1. amorphous In-Ga-Zn-O (In:Ga:Zn = 4:1:1), O atom (bonded to 1 In and 2 Zn; to 2 In and 1 Zn without the defect; 2.90 Å from the defect) at an O vacancy holding two H (charge 0; as two H on metals; the missing O was bonded to 3 In and 1 Zn; nearest metals In at 2.1 Å, In at 2.1 Å, In at 2.1 Å, In at 3.3 Å and In at 3.8 Å): LAK on r2SCAN geometries (remark: such values missed their lab check; a learned potential made the glass; includes a lasting rearrangement of the glass) ¹⁷O quadrupolar coupling constant C_Q 2.37 MHz
2. polar Pca2₁ phase of Hf0.5Zr0.5O2 with 18.8 cat.% Sn, zero stress, one Hf13Zr13Sn6O64 special quasirandom structure (SQS): DFT-PBEsol (remark: not checked against measurements) a-axis lattice constant 5.272 Å, lattice constant b 5.028 Å, lattice constant c 5.070 Å
3. Si–N bond rupture upon H3PO4 attack on the silicon nitride model compound Si(NHSiH3)2F-NHSiH3 in aqueous media, extra explicit waters: 3, etchant: 1 M, mechanism: associative: ωB97M-V/C-PCM//B3LYP-D4 (remark: this method missed its lab check) G(TS3, Si-N breaking) − ΣG(isolated reactants) at 25 °C 12.4 kJ/mol, G(product complex) − G(separated reactants) at 25 °C -26.3 kJ/mol
4. gas-phase dissociation RuMe2 → RuMe + CH3: r2SCAN-D4//ωB97X-D3(BJ) (remark: not checked against measurements) ΔE_diss(0 K) 2.30 eV
5. interstitial Sb atom in OSG (SiCOH) with two methyl groups per three Si atoms, cell average, taking the minimum-energy configuration from each cell: DD-PBE0 on r2SCAN geometries (remark: not checked against measurements; the glass is a bond-switching model) (+/2+) double donor level above the valence band 2.59 eV, (0/+) donor level above the valence band 4.86 eV, (−/0) acceptor level above the valence band 7.20 eV
6. ZrO2 in the tetragonal P42/nmc phase with 9.38% silicon substitution on the cation sublattice, zero stress, one Zr29Si3O64 special quasirandom structure (SQS): DFT-r2SCAN (remark: the same calculation in r2SCAN+rVV10 missed its lab check) energy relative to the antipolar Pbca phase -119.3 meV per formula unit
7. the product complex of the gas-phase ligand exchange BCl3 + Al(C2H5)3 → BCl2CH2CH3 + Al(C2H5)2Cl, singlet: ωB97X-D3(BJ) B–Cl distance (bond broken in the reaction) 1.99 Å, Mayer bond order of the B–Cl bond broken in the reaction 0.74, Al–C distance (bond broken in the reaction) 4.07 Å, Mayer bond order of the Al–C bond broken in the reaction 0.00, B–C distance (bond formed in the reaction) 1.58 Å, Mayer bond order of the new B–C bond made by the reaction 1.20
8. B2H6 adsorbed on bare Si0.5Ge0.5(100), with buckled dimers (p(2×2)), coverage 0.82 per nm², intact: ωB97M-V//r2SCAN+rVV10 (remark: the same calculation in r2SCAN+rVV10 missed its lab check; one random arrangement of the alloy) binding energy to the surface (negative if bound) -0.45 eV
9. SiF2CH3* -> SiFCH3* + F* on RhSi(011) with the MnP structure, Si-terminated, in the b < a < c setting: r2SCAN+rVV10//rev-vdW-DF2 (remark: the same calculation in rev-vdW-DF2 missed its lab check; the saddle has no imaginary mode on a rigid slab) energy barrier for the surface reaction from the adsorbed initial state 0.04 eV
10. the gas-phase reaction Zr(OH)4 → Zr(OH)3 + OH: r2SCAN-D4//PBE0-D3(BJ) (remark: not checked against measurements) bond dissociation enthalpy (BDE) at 298 K 506.3 kJ/mol
11. reaction Mo(N(CH3)2)3(NH)* + H* → Mo(N(CH3)2)2(NH)* + HN(CH3)2* on Mo/N-terminated β-Mo2N(001): harmonic transition-state theory on r2SCAN+rVV10//rev-vdW-DF2 (remark: the same calculation in rev-vdW-DF2 missed its lab check on barriers; the saddle is only one stage's, and another may be higher; DFT didn't follow the whole path) log₁₀(k1/s⁻¹), forward step, per site with θ = 1 for each adsorbed reactant, T = 200 °C -3.0, log₁₀(k1/s⁻¹), forward step, per site with θ = 1 for each adsorbed reactant, T = 300 °C -0.4, log₁₀(k1/s⁻¹), forward step, per site with θ = 1 for each adsorbed reactant, T = 400 °C 1.5, log10 of the backward rate constant in site⁻¹ s⁻¹ at 300 °C and unit coverages 2.1
12. vacant O site near the interface of SiO2 on 4H-SiC (0001) and (000-1), 2.5 Å deep in a-SiO2 on C-face 4H-SiC (000-1), interface 2, 2 Si neighbours: DFT-HSE06 (remark: one site in one model) spin-only total magnetic moment of the supercell, charge state +2 0.00 μ_B, shortest Si···Si separation across the vacancy, charge state +2 5.12 Å
13. gaseous Ta(OH)2, name: dihydroxotantalum: B2GP-PLYP-D3(BJ)//ωB97X-D3(BJ) (remark: not checked against measurements; spin-contaminated) vertical detachment energy (VDE) of the anion 0.56 eV
14. the gas-phase dissociative electron attachment e⁻ + SO2Br → SOBr⁻ + O: ωB97M-V//ωB97X-D3(BJ) (remark: not checked against measurements; a ground state's spin is unsure) thermochemical reaction threshold ΔE(0 K) 1.67 eV
15. amorphous In-Ga-Zn-O (In:Ga:Zn = 3:1:2), O atom (bonded to 2 In and 1 Zn; 3.22 Å from the defect) at an O vacancy (charge 0; the missing O was bonded to 3 In; nearest metals In at 1.8 Å, In at 1.8 Å, In at 2.1 Å, Ga at 3.6 Å and Zn at 3.7 Å): DFT-r2SCAN (remark: not checked against measurements; a learned potential made the glass; with the core hole its sign may differ) O 1s BE shift (initial state only) vs. mean O BE of the defect-free film -0.31 eV, initial-state contribution to the O 1s binding energy shift, referenced to the same atom with no defect present -0.04 eV
16. Pca2_1 ZrO2:Si with 3.12% Si on the cation sublattice and 1.56% uncompensated O vacancies on the O sublattice, zero stress, one Zr31SiO63 SQS supercell, coherent switching, oxygen moving across the cation planes, Pbcm pathway: r2SCAN+rVV10 VTS per cation 32.87 Å³, calculated energy gap (at the transition state) 1.3 eV
17. Hf in place of Zr at the 180° domain wall on (010) in polar orthorhombic (Pca21) ZrO2, with the tetragonal pattern kept and the polar layers in register, charge 0, defect at (0, 0, 0) of the non-polar parent's cell, one defect per 54 Å² of wall, wall moving with oxygen staying in its cation tetrahedron: r2SCAN on r2SCAN+rVV10 geometries (remark: not checked against measurements) domain-wall step barrier through the defect, easier direction 0.049 eV, energy barrier for the domain wall to step through the defect in the harder direction 0.088 eV, overall barrier to wall passage through the defect, lower-barrier direction 0.104 eV, Ea for domain-wall motion past the defect (overall, hard direction) 0.104 eV, pristine-wall migration barrier for the same area of wall 0.056 eV
18. gaseous MoOBr4⁺, doublet, rearranged, cation of: tetrabromooxomolybdenum: ωB97X-D3(BJ) minimum Hirshfeld spin population on any Br atom 0.00, maximum Hirshfeld Nα − Nβ on one Br atom 0.49
19. gas-phase reaction GaMe3(PMe3) → GaMe3 + PMe3: ωB97M(2)//PBE0-D3(BJ) (remark: this method missed its lab check) bond dissociation enthalpy (BDE) at 298 K 72.1 kJ/mol
20. gaseous AlHI2, name: hydridodiiodoaluminium: binary-encounter-Bethe (BEB) theory on Hartree-Fock orbitals with an ωB97M-V threshold (remark: not checked against measurements) ionization rate constant Kiz for Maxwellian electrons at Te = 2 eV 6.2e-16 m³/s, ionization rate constant Kiz for Maxwellian electrons at Te = 3 eV 4.8e-15 m³/s, ionization rate constant Kiz for Maxwellian electrons at Te = 5 eV 2.8e-14 m³/s, ionization rate constant Kiz for Maxwellian electrons at Te = 10 eV 1.2e-13 m³/s
21. H in place of one Si atom 4.6 Å below the Si-terminated NiSi2(111) surface, H sits at the side of the vacancy, whose formation is included: r2SCAN+rVV10 on rescaled rev-vdW-DF2 geometries (remark: the same calculation in rev-vdW-DF2 missed its lab check on pure metals) substitution energy (H taken from gaseous ½ H2, Si returned to solid Si) 1.07 eV
22. amorphous Ga2O3 (a-Ga2O3), Ga atom (neighbours O at 1.87, 1.88, 1.95 and 2.01 Å; H at 2.12 Å; nearest metal Ga at 2.63 Å; 1.9 Å from the defect) at an O vacancy holding one H (charge 0; as H on metal; the missing O was bonded to 3 Ga; nearest metals Ga at 1.7 Å, Ga at 1.9 Å, Ga at 2.1 Å, Ga at 2.8 Å and Ga at 3.1 Å): DFT-r2SCAN (remark: not checked against measurements; a learned potential made the glass; this method's Ga and In couplings were 30 to 70% too small in two measured radicals; the isotropic part lacks core polarization; this form is never the stable one in HSE06) ⁶⁹Ga isotropic hyperfine coupling constant 1217 MHz, smallest-magnitude principal value of the ⁶⁹Ga hyperfine tensor 1181 MHz, intermediate-magnitude principal value of the ⁶⁹Ga hyperfine tensor 1185 MHz, largest-magnitude ⁶⁹Ga A-tensor principal component 1283 MHz
23. c-BN, N vacancy paired with N-site C, most stable configuration of each charge state: DFT-r2SCAN (remark: not checked against measurements) lowest principal value of the elastic dipole tensor for q = +2, EF = E_VBM (positive = expansive) 10.1 eV, second-largest principal value of the elastic dipole tensor Pij at q = +2 with the Fermi level at the valence band edge (positive sign for expansion) 15.5 eV, largest principal value of the elastic dipole tensor in charge state +2 with the Fermi level at the VBM (positive for lattice expansion) 18.9 eV
24. Ta at the Σ5 (210)[001] symmetric tilt grain boundary in fcc Ir, substituting for Ir, 6.05 solute atoms per nm²: PBEsol + Landauer transport (remark: the same calculation in r2SCAN missed its lab check on pure metals' clean boundaries; may not be converged) ΔRA relative to the clean boundary 0.622 fΩ m², AR 1.07 fΩ m², average reflection probability R 68.8 %, Landauer G/A 0.6436 ×10¹⁵ S/m²